First-principles data

- methylated a-SiO2 (SiOCH model) with 2.8 Si-CH3 and 1.4 OH per nm², reaction O-H* + Ru(C6H6)(chd) → O-Ru(chd)(C6H6·H)* (Ru(C6H6)(chd) = (benzene)(1,3-cyclohexadiene)ruthenium), A = 1.45 nm², P = 10 Pa: transition-state theory on HSE06-D3(BJ)//r²SCAN+rVV10 (remark: r2SCAN+rVV10 missed its lab check on sticking probabilities; a higher saddle may lie on the way; a lower path may exist; one patch of a glass that a learned potential made; the product can fall back, so it assumes a further step that takes 1 s; the slab may have a lower form; with estimated vibrations) log10 of the site-normalized net reaction rate in s⁻¹ at 150 °C, with competing channels neglected -17.7, log10 of the site-normalized net reaction rate in s⁻¹ at 250 °C, with competing channels neglected -17.4, log10 of the site-normalized net reaction rate in s⁻¹ at 350 °C, with competing channels neglected -17.1, log10 of the site-normalized net reaction rate in s⁻¹ at 450 °C, with competing channels neglected -16.9
- a-Si3N4 with 4.3 NH2/nm² and 4.3 NH/nm², bis(cyclopentadienyl)ruthenium adsorbed on a full inhibitor layer of butanal (bound by butanal → C4H8O*; 0.9 per nm²), 1.16 nm² periodic slab model: transition-state theory on r²SCAN+rVV10 (remark: not checked against measurements; one patch of a glass that a learned potential made; the slab has a lower form; with estimated vibrations) molecular desorption activation energy from the local Arrhenius slope at 250 °C 0.81 eV, log10 of the attempt frequency for molecular desorption in s⁻¹ at 250 °C 16.3, log10 of the rate coefficient for molecular desorption in s⁻¹ at 150 °C 6.6, log10 of the rate coefficient for molecular desorption in s⁻¹ at 250 °C 8.5, log10 of the rate coefficient for molecular desorption in s⁻¹ at 350 °C 9.7
- the reaction CH3CHCH2* → CH3CHCH* + H* on Ru/Si-terminated CsCl-type RuSi(110): harmonic transition-state theory on RPBE//rev-vdW-DF2 log10(kf/s⁻¹) at 200 °C 4.5, log10(kf/s⁻¹) at 300 °C 6.0, log10(kf/s⁻¹) at 400 °C 7.0, log₁₀(k_−1/s⁻¹), reverse step, per site with θ = 1 for each reacting adsorbate, T = 300 °C 8.9, log10 of the reactive sticking probability at 300 °C -11.5
- fragmentation of the vapor-phase THF complex Ni(CO)2(C4H8O) on electron capture into a Ni(CO)2⁻ ion and a THF molecule, thf: tetrahydrofuran: ωB97M-V//ωB97X-D3(BJ) (remark: not checked against measurements; the double hybrid and the other functionals disagree) thermochemical onset at 0 K 0.26 eV
- clean GaN(10-10) surface, etch step PF3(g) → F (on 1 Ga) + PF2 (on 1 Ga and 1 N) (PF3 breaking its P-F bond), lateral cell size: 0.99 nm²: HSE06-D3(BJ)//r²SCAN+rVV10 computed thin-slab energy gap before the reaction step, taking surface states into account 2.82 eV, HOMO level of the slab before the etch step (E_vac = 0) -6.32 eV, lowest unoccupied level of the slab relative to the vacuum level before reaction -3.50 eV, computed electronic band gap of the product-adsorbed thin slab, with surface states included 2.96 eV
- monoclinic HfO2 in P21/c, F on O's site next to interstitial N, charge +1, spin 1/2, on the O site with 3 Hf at a mean 2.08 Å, about C1 symmetry, nucleus: Hf with 7 O at 2.07 to 2.29 Å and 1 N at 2.27 Å, 2.27 Å from the atom with the most spin: DD-PBE0 on HSE06 geometries (remark: this charge is never the stable one; the isotropic part lacks core polarization) Hf-177 isotropic HFCC -11.8 MHz, b(¹⁷⁷Hf) in A∥ = a + 2b -0.26 MHz
- O-O dimer formed by self-trapped holes (peroxide, defect charge +2) in a-InGaZnO4 at a reduced mass density of 5.24 g/cm³, on atoms within a few Å of an O site at the top of the valence band, originally bonded to Ga at 1.88 Å, Zn at 1.94 Å, In at 2.01 Å, Fermi level at the conduction band minimum, against the perfect film: HISS (remark: a learned potential made the glass; not checked against measurements, and a related check on crystals missed; one site in one model) E^f (q = +2) 4.63 eV
- H interstitial in amorphous In-Ga-Zn-O (In:Ga:Zn = 1:3:6), 154-atom supercell, sample 6, EF at the CBM, referenced to ½H2: r2SCAN (remark: a learned potential made the glass; the activation energy is too high, to judge by measurements) sum of the lowest formation energy and the long-range migration barrier, charge +1 0.23 eV